DFT results

With r2SCAN+rVV10, we obtain for the (001) surface of Na13Cd2 (P-1) a work function φ of 2.8 eV.
Calculations on the (101) surface of Co₄Ru₃ (I4/mmm) with r²SCAN yield a work function φ of 4.5 eV.
With r²SCAN, we obtain for the (210) surface of Fe13Co3 (P4/mmm) a surface energy σ of 2.7 J m⁻².
Calculations on Ti₃NbC₄ (R-3m) with r²SCAN yield a theoretical density of 5.66 g/cm^3, a decomposition energy ΔEd (compound minus competing phases) of 13 meV/atom, a crystal binding energy relative to isolated atoms of 7.28 eV atom⁻¹ and a density of states at the Fermi level of 0.24 per eV per atom.
With r²SCAN, we obtain for ordered Sn₀.₅Ge₀.₅O₂ (P3₁21) a net magnetic moment μ of 0.0 Bohr magnetons per atom.
Calculations on the (112) surface of MgCrO4 (Cmcm) (no spin) with r2SCAN+rVV10 yield a surface energy σ of 0.7 J m⁻².
With r²SCAN, we obtain for Ga₂SiS (I-42d) (temperature: 600, carriers: electrons, doping: 19) a longitudinal elastic stiffness given to AMSET of 123 GPa.
With r²SCAN, we obtain for the (11-26) surface of BiScS₃ (R3c) a surface energy σ of 0.6 J m⁻².
Calculations on lanthanum borogermanate stillwellite (P3₁) with an optimally tuned hybrid (PBE-based, with a spin-orbit correction) yield an offset of the lowest direct gap above the band gap, calculated with the optimally tuned hybrid of 0.01 eV.
With r²SCAN, we obtain for orthorhombic antiperovskite Ba₃SiO a theoretical density of 4.90 g/cm^3, a decomposition energy ΔEd (compound minus competing phases) of -28 meV/atom and a crystal binding energy relative to isolated atoms of 4.13 eV atom⁻¹.
With r²SCAN, we obtain for AgZn3 (P63/mmc) an E_f of 0.0 eV atom⁻¹.
With GGA-PBEsol, we obtain for the (001) surface of Li₆Au (Cmcm) a surface energy σ of 0.6 J m⁻².
With r²SCAN, we obtain for the (110) surface of AgCuHgGeS₄ (I-4) a surface energy σ of 0.5 J m⁻².
With r2SCAN+rVV10, we obtain for K₂ZnTe₂ (Ibam) (remark: without LO-TO splitting) a highest phonon wavenumber at q = 0 (without LO–TO splitting) of 190 cm-1.
Calculations on GaAl₂N₃ (Cm) with r2SCANh (remark: without LO-TO splitting) yield a highest phonon wavenumber at q = 0 (without LO–TO splitting) of 804 cm-1.
Calculations on HoNiSb₂ (P4/nmm) with r²SCAN yield a width of the hyperbolic energy window of 0.00 eV, a chroma of 12, a CIELAB L* of 72, a redness (a*) of 6, a colour coordinate b* of -10 and a lowest principal plasma energy of 2.65 eV.